DFT results

crystal & symmetry & system & theory & remark & result \\
\hline
(10$\bar{1}$0) surface of GaN with one NH$_{2}$ group bonded to each outermost gallium and one hydrogen atom to each outermost nitrogen & - & band of the antisymmetric N-H stretch of hydrogen-bonded NH2 bonded to Ga (one mode per cell) at the reacting site after the step N-H* + SiMe3(NMe2) → N-SiMe3* + HNMe2, 1.0 nm² surface cell & r2SCAN+rVV10 & the product may have lower forms & harmonic wavenumber 3550 1/cm; harmonic frequency ω of the deuterated analog (D for H) 2605 1/cm \\
OH-terminated α-cristobalite SiO$_{2}$(101) with 4.9 single Si-OH groups per nm² & - & loss peak (mostly the bend of OH bonded to Hf and Si) in the infrared difference spectrum (after less before, reacting groups only, field normal to the surface, 20 cm-1 line width) of the step O-HfCl3* + HCOOH → O-HfCl2(O2CH)* + HCl (earlier: HfCl4 binds at O-H and loses Cl as HCl), 1.6 nm² surface cell & r2SCAN+rVV10 & such values missed their lab check in r2SCAN+rVV10; the product may have lower forms & harmonic wavenumber 1138 1/cm \\
diamond cubic Si & No. 227 & Sn-C pair (Sn$_{Si}$–C$_{i}$), charge -1, Cs symmetry, local vibrational mode: the 3rd highest of 4 found about its light atoms, mostly of atoms other than the defect's C & DFT (r2SCAN) & the defect has a further local mode, which wasn't calculated; less sure, as it changed much in a smaller cell & harmonic wavenumber 530 1/cm \\
β-Si$_{3}$N$_{4}$(0001) with 6.0 NH$_{2}$/nm² and 6.0 NH/nm² & - & band of the rock of NH2 bonded to Si (mixed with the antisymmetric Si-N stretch of NH bonded to two Si; the 3rd highest in wavenumber of 3 such; one mode per cell) at the reacting site before the step N-H* + N-Hf(NH2)3* → (N)2Hf(NH2)2* + NH3 (earlier: HfCl4 binds at N-H and loses Cl as HCl, then NH3 replaces the grafted group's Cl with NH2, releasing HCl (three times)), 1.5 nm² surface cell & rev-vdW-DF2 & such values missed their lab check in r2SCAN+rVV10; less sure, as it couples to atoms that were held & harmonic wavenumber 866 1/cm \\
clean Ru(0001) & - & band of the antisymmetric deformation of CH3 bonded to N (mixed with the umbrella of CH3 bonded to N; the higher in wavenumber of 2 such; 2 modes per cell) at the reacting site before the step NMe2* → MeN=CH2* + H* (earlier: NMe2 is adsorbed alone), 1.0 nm² surface cell & DFT-PBEsol & such values missed their lab check in r2SCAN+rVV10 & harmonic vibrational frequency (intensity-weighted average) 1430 1/cm \\
α-Ge & - & Ga-H pair (Ga$_{Ge}$–H$_{i}$), at the measured lattice, charge 0, Cs but nearly C3v symmetry, local vibrational mode: the 2nd highest of 3 & DFT (r2SCAN) & less sure, as it changed much with one k-point & harmonic wavenumber 321 1/cm \\
cubic Sc$_{2}$O$_{3}$ & No. 206 & Al-N pair (Al$_{Sc}$–N$_{O}$), charge +4, C1 symmetry, local vibrational mode: the 3rd highest of 6 found about its light atoms & DFT (r2SCAN) & its lab check passed, but had no case like this & harmonic wavenumber 836 1/cm \\
hydroxylated alpha-Al$_{2}$O$_{3}$ (0001) carrying 15.3 × 10¹⁴ bridging OH/cm² & - & band of the symmetric C-H stretch of CH2 bonded to C and Si (one mode per cell) at the reacting site after the step O-H* + Si(nPr)Cl3 → O-Si(nPr)Cl2* + HCl, 1.4 nm² surface cell & r2SCAN+rVV10 & such values missed their lab check in r2SCAN+rVV10; the product may have lower forms & harmonic wavenumber 3012 1/cm; anharmonicity-corrected wavenumber (Morse model) 2883 1/cm; harmonic frequency ω of the deuterated analog (D for H) 2191 1/cm \\
hexagonal La2O3 & P-3m1 & Hf on La's site next to interstitial H, charge 0, at a 4-fold site of O, Cs symmetry, local vibrational mode: the highest of 5 & HSE06 at r2SCAN's lattice & - & vibrational wavenumber in the harmonic approximation using a cell with 70 sites and a single k point 1100 1/cm \\
hydroxylated ($\bar{1}$11)-oriented monoclinic HfO$_{2}$ surface with 2.3 × 10¹⁴ terminal and 2.3 × 10¹⁴ bridging OH per cm² & - & band of the antisymmetric Ga-C stretch of CH2 bonded to C and Ga (one mode per cell) at the reacting site after the step O-H* + GaEt3 → O-GaEt2* + C2H6, 1.3 nm² surface cell & r2SCAN+rVV10 & such values missed their lab check in r2SCAN+rVV10; the product may have lower forms & harmonic wavenumber 565 1/cm; harmonic frequency ω of the deuterated analog (D for H) 510 1/cm \\
clean Mo(110) & - & band of the C-C stretch of C bonded to two C and two Mo (mixed with the bend of CH bonded to two C and two Mo; C-C stretch of CH bonded to two C and Mo; one mode per cell) at the reacting site after the step C5H5* → C5H4* + H* (earlier: Cp is adsorbed alone), 1.1 nm² surface cell & rev-vdW-DF2 & such values missed their lab check in r2SCAN+rVV10; the product may have lower forms & harmonic wavenumber 1246 1/cm \\
cubic Y2O3 & Ia-3 & Ge on Y's site next to Si on Y's site, charge +2, C1 symmetry, local vibrational mode: the 2nd highest of 4 found about its light atoms & DFT (r2SCAN) & its lab check passed, but had no case like this & harmonic wavenumber 775 1/cm; harmonic LVM frequency ω with ³⁰Si instead of ²⁸Si as the defect Si atom 764 1/cm \\